SrPd<sub>2</sub>Sn<sub>2</sub> in P4/nmm
functional: HSE06
DOS within ~0.2 eV of E<sub>F</sub>: 0.400 states/eV per atom

NiCu<sub>6</sub> in C2/m, -1.5% uniaxial strain along [010]
functional: r2SCAN
DOS within ~0.2 eV of E<sub>F</sub>: 0.409 states/eV per atom
strain energy E<sub>s</sub>: 1.267 meV/atom
σ (uniaxial, tension positive): -2.662 GPa

SrPdCu4 in P-6m2, +1.5% biaxial strain in the (0001) plane, other dimensions held
functional: AM05
remark: doubtful: the k-mesh, or the interpolation on it, may be too coarse
DOS within ~0.2 eV of E<sub>F</sub>: 0.309 states/eV per atom

ZrPdAuIn in F-43m
functional: HSEsol
DOS within ~0.2 eV of E<sub>F</sub>: 0.311 states/eV per atom
Fermi-surface average of v<sub>F</sub>: 7.933 10⁵ m/s

Au<sub>4</sub>Ga<sub>3</sub>Bi<sub>3</sub> in P3m1, -0.5% biaxial strain in the (0001) plane
functional: r2SCAN+SOC
DOS within ~0.2 eV of E<sub>F</sub>: 0.399 states/eV per atom

RhCuAl<sub>4</sub> in C2/m
functional: LDA+SOC
DOS within ~0.2 eV of E<sub>F</sub>: 0.306 states/eV per atom

Si<sub>7</sub>C in Pm, +3% biaxial strain in the (100) plane
functional: rSCAN
DOS within ~0.2 eV of E<sub>F</sub>: 0.050 states/eV per atom

Ba<sub>2</sub>In<sub>5</sub>Al<sub>3</sub> in P-4m2, at 2 GPa
functional: r2SCAN
DOS within ~0.2 eV of E<sub>F</sub>: 0.242 states/eV per atom

NiPd5 in C2/m, on the lattice of PtPd5
functional: PBEsol
DOS within ~0.2 eV of E<sub>F</sub>: 1.711 states/eV per atom
spin polarisation in the vicinity of the Fermi level: -60.72 %
maximum spin magnetic moment on a single atom: 1.039 Bohr magnetons

Hf3Si5Ge in C2
functional: HSE12
DOS within ~0.2 eV of E<sub>F</sub>: 0.271 states/eV per atom

Hf2S in P63/mmc, -2.4% uniaxial strain along [1-100]
functional: AM05
remark: doubtful
DOS within ~0.2 eV of E<sub>F</sub>: 0.494 states/eV per atom

Cu<sub>3</sub>AsS<sub>4</sub> in Pm
functional: HSE06
DOS within ~0.2 eV of E<sub>F</sub>: 0.247 states/eV per atom